First-principles data

formula; system; theory; remark; result
bare TiN(100); "reaction [C12H28NSi]* + Ru(EtCp)2 → EtCp* + [C12H28NSi]Ru(EtCp)* (Ru(EtCp)2 = bis(ethylcyclopentadienyl)ruthenium) at a full inhibitor layer of (dimethylamino)dimethyl(octyl)silane (bound by SiMe2(nOct)(NMe2) → SiC12H28N* + ½ H2; 1.1 per nm²), less one molecule per cell,, 1.78 nm² cell, gas at 10 Pa"; transition-state theory on rev-vdW-DF2//r2SCAN+rVV10; "not checked against measurements; from a constrained structure, not a true saddle; its electronic state is in doubt; the final products' energy is unknown; with estimated vibrations"; "log10 of the net turnover frequency in s⁻¹ at 150 °C, neglecting competing reactions -49.4; log10 of the net turnover frequency in s⁻¹ at 250 °C, neglecting competing reactions -40.1; log10 of the net turnover frequency in s⁻¹ at 350 °C, neglecting competing reactions -33.8"
bare (111) face of copper; "reaction [CH3S]* + Ru(tmm)(CO)3 → [CH3S]Ru(tmm)(CO)2* + CO (Ru(tmm)(CO)3 = tricarbonyl(trimethylenemethane)ruthenium) at a full inhibitor layer of methanethiol (bound by MeSH → CH3S* + ½ H2; 6.1 per nm²), 1.48 nm² slab cell, gas phase at 10 Pa"; transition-state theory on rev-vdW-DF2//r2SCAN+rVV10; "not checked against measurements; an unconfirmed saddle; with estimated vibrations"; "log10 of the net turnover frequency in s⁻¹ at 150 °C, neglecting competing reactions -20.3; log10 of the net turnover frequency in s⁻¹ at 250 °C, neglecting competing reactions -16.6; log10 of the net turnover frequency in s⁻¹ at 350 °C, neglecting competing reactions -14.1"
bare (110) face of tungsten; "reaction Zr(NMe2)4 → Zr(NMe2)3* + NMe2* (Zr(NMe2)4 = tetrakis(dimethylamido)zirconium) at a full inhibitor layer of butanethiol (bound by BuSH → C4H9S* + ½ H2; 6.1 per nm²), 1.48 nm² slab cell, gas phase at 10 Pa"; transition-state theory on rev-vdW-DF2//r2SCAN+rVV10; "not checked against measurements; a surface atom is drawn up, over an unknown barrier; from a constrained structure, not a true saddle; the final products' energy is unknown; with estimated vibrations"; "log10 of the net turnover frequency in s⁻¹ at 150 °C, neglecting competing reactions -105.6; log10 of the net turnover frequency in s⁻¹ at 250 °C, neglecting competing reactions -86.7; log10 of the net turnover frequency in s⁻¹ at 350 °C, neglecting competing reactions -73.8"
Si(100)-2×1 fully covered by H–Si–Si–OH dimers with the same orientation along the row; reaction O-H* + Hf(MeCp)2Me(OMe) → O-Hf(MeCp)2Me* + MeOH (Hf(MeCp)2Me(OMe) = methoxo(methyl)bis(methylcyclopentadienyl)hafnium), 1.18 nm² slab cell, gas phase at 10 Pa; transition-state theory on HSE06-D3(BJ)//r2SCAN+rVV10; r2SCAN+rVV10 missed its lab check on sticking probabilities; "log10 of the net turnover frequency in s⁻¹ at 150 °C, neglecting competing reactions 2.9; log10 of the net turnover frequency in s⁻¹ at 250 °C, neglecting competing reactions 1.5; log10 of the net turnover frequency in s⁻¹ at 350 °C, neglecting competing reactions 0.5; log10 of the net turnover frequency in s⁻¹ at 450 °C, neglecting competing reactions -0.2"
pristine C54-TiSi2(001); "reaction C4H10O3P* + H2 → BuPO3H2 + H* at a full inhibitor layer of butylphosphonic acid (bound by BuPO3H2 → PC4H10O3* + H*; 3.8 per nm²), 1.57 nm² slab cell, gas phase at 10 Pa"; transition-state theory on optB88-vdW//r2SCAN+rVV10; "r2SCAN+rVV10 missed its lab check on layers' densities and losses; a higher saddle may lie on the way; may be too slow, as its settled product isn't used; the loss may only thin the layer; the slab has a lower form"; "log10 of the net turnover frequency in s⁻¹ at 150 °C, neglecting competing reactions -36.9; log10 of the net turnover frequency in s⁻¹ at 250 °C, neglecting competing reactions -27.8; log10 of the net turnover frequency in s⁻¹ at 350 °C, neglecting competing reactions -21.6; log10 of the net turnover frequency in s⁻¹ at 450 °C, neglecting competing reactions -17.2"
non-crystalline HfO2 with 6.7 surface OH groups per square nanometer; "reaction O-H* + HfCp(OMe)3 → O-Hf(OMe)3* + CpH (HfCp(OMe)3 = (cyclopentadienyl)trimethoxohafnium) at a full inhibitor layer of butanethiol (bound by BuSH + OH* → C4H9S* + H2O; 3.3 per nm²), 1.19 nm² slab cell, gas phase at 10 Pa"; transition-state theory on r2SCAN+rVV10; "not checked against measurements; one patch of a glass that a learned potential made; with estimated vibrations"; "log10 of the net turnover frequency in s⁻¹ at 150 °C, neglecting competing reactions -15.9; log10 of the net turnover frequency in s⁻¹ at 250 °C, neglecting competing reactions -14.3; log10 of the net turnover frequency in s⁻¹ at 350 °C, neglecting competing reactions -13.1"
bare (0001) face of ruthenium; "reaction Ru(acac)3 → C15H20O6Ru* + H* (by C-H scission; Ru(acac)3 = tris(acetylacetonato)ruthenium) at a full inhibitor layer of aniline (bound by aniline → C6H6N* + ½ H2; 1.9 per nm²), 1.57 nm² slab cell, gas phase at 10 Pa"; transition-state theory on rev-vdW-DF2//r2SCAN+rVV10; "not checked against measurements; assumes that the H is carried off; from a constrained structure, not a true saddle; the top may be a constrained point on the way into the layer; with estimated vibrations"; "log10 of the net turnover frequency in s⁻¹ at 150 °C, neglecting competing reactions 0.4; log10 of the net turnover frequency in s⁻¹ at 250 °C, neglecting competing reactions -0.4; log10 of the net turnover frequency in s⁻¹ at 350 °C, neglecting competing reactions -0.9"
amorphous Si3N4 with 4.3 NH2 and 4.3 NH per nm², carrying the product of RuCpEt(CO)2 → RuC9H10O2* (with new covalent bonds); reaction Ru(C5H5)Et(CO)2* + H2 → RuH(C5H5)(CO)2* + C2H6, 1.16 nm² slab cell, gas phase at 10 Pa; transition-state theory on optB88-vdW//r2SCAN+rVV10; "not checked against measurements; a higher saddle may lie on the way; an approximate top, which may be no true saddle; its edge-sharing tetrahedra may be unusually reactive; one patch of a glass that a learned potential made; the adsorbed and transition states count from slightly different forms of the surface; the reference surface relaxed to a lower form; the slab has a lower form; with estimated vibrations"; "log10 of the net turnover frequency in s⁻¹ at 150 °C, neglecting competing reactions -18.5; log10 of the net turnover frequency in s⁻¹ at 250 °C, neglecting competing reactions -14.5; log10 of the net turnover frequency in s⁻¹ at 350 °C, neglecting competing reactions -11.8; log10 of the net turnover frequency in s⁻¹ at 450 °C, neglecting competing reactions -9.8"
bare NiSi(010), in the setting Pnma, whose b is the shortest axis; "reaction [C6H5N]H* + Hf(NMe2)4 → [C6H5N]Hf(NMe2)3* + HNMe2 (Hf(NMe2)4 = tetrakis(dimethylamido)hafnium) at a full inhibitor layer of aniline (bound by aniline → C6H6N* + H*; 2.7 per nm²), less one molecule per cell,, 1.13 nm² cell, gas at 10 Pa"; transition-state theory on optB88-vdW//r2SCAN+rVV10; "not checked against measurements; the slab has a lower form; with estimated vibrations"; "log10 of the net turnover frequency in s⁻¹ at 150 °C, neglecting competing reactions 0.9; log10 of the net turnover frequency in s⁻¹ at 250 °C, neglecting competing reactions -0.5; log10 of the net turnover frequency in s⁻¹ at 350 °C, neglecting competing reactions -1.5"
methylated amorphous SiO2 with 2.8 Si-CH3/nm² and 1.4 OH/nm² (model of SiOCH); "reaction O-[C3H9Si]* + Co(iPr-amd)2 → O-Co(iPr-amd)* + [C3H9Si]iPr-amd (Co(iPr-amd)2 = bis(N,N'-diisopropylacetamidinato)cobalt) at a full inhibitor layer of (dimethylamino)trimethylsilane (bound by SiMe3(NMe2) + H* → SiC3H9* + C2H7N; 0.7 per nm²), 1.45 nm² slab cell, gas phase at 10 Pa"; transition-state theory on HSE06-D3(BJ)//r2SCAN+rVV10; "not checked against measurements; one patch of a glass that a learned potential made; the slab may have a lower form; with estimated vibrations"; "log10 of the net turnover frequency in s⁻¹ at 150 °C, neglecting competing reactions -23.8; log10 of the net turnover frequency in s⁻¹ at 250 °C, neglecting competing reactions -20.1; log10 of the net turnover frequency in s⁻¹ at 350 °C, neglecting competing reactions -17.6"
pristine W-terminated WC(0001) surface; "reaction Ru(tmm)(CO)3 → Ru(tmm)(CO)2* + CO* (Ru(tmm)(CO)3 = tricarbonyl(trimethylenemethane)ruthenium) at a full inhibitor layer of aniline (bound by aniline → C6H6N* + ½ H2; 3.4 per nm²), less one molecule per cell,, 0.88 nm² slab cell, gas phase at 10 Pa"; transition-state theory on optB88-vdW//r2SCAN+rVV10; "not checked against measurements; a higher saddle may lie on the way; a spectator ligand has slipped on or left its metal; the layer has a lower form; the product can fall back, so it assumes a further step that takes 1 s; with estimated vibrations"; "log10 of the net turnover frequency in s⁻¹ at 150 °C, neglecting competing reactions 3.8; log10 of the net turnover frequency in s⁻¹ at 250 °C, neglecting competing reactions 3.3; log10 of the net turnover frequency in s⁻¹ at 350 °C, neglecting competing reactions 2.0"
amorphous TiO2 with 4.1 OH per nm² after RuCp2 chemisorption by O-H* + RuCp2 → O-Ru(C5H5)* + CpH; reaction Ru(C5H5)* + H2 → RuH(C5H5)* + H* (with that H on an atom that held the fragment), 1.46 nm² slab cell, gas phase at 10 Pa; transition-state theory on rev-vdW-DF2//r2SCAN+rVV10; "not checked against measurements; a lower path may exist; includes a rearrangement of the surface; one patch of a glass that a learned potential made; the path runs on past a lower product; the product can fall back, so it assumes a further step that takes 1 s"; "log10 of the net turnover frequency in s⁻¹ at 150 °C, neglecting competing reactions -15.4; log10 of the net turnover frequency in s⁻¹ at 250 °C, neglecting competing reactions -14.5; log10 of the net turnover frequency in s⁻¹ at 350 °C, neglecting competing reactions -13.9; log10 of the net turnover frequency in s⁻¹ at 450 °C, neglecting competing reactions -13.5"